Calculated properties

When ordered CsCuClI0.5Br0.5 [Amm2, #38] is calculated with DFT-r2SCAN, the enthalpy of formation is -1.33 eV atom⁻¹.
We ran PET-OMAD-S (machine-learned potential) on Ge3Si11 [R3m] and found that its enthalpy of formation is 0.01 eV atom⁻¹.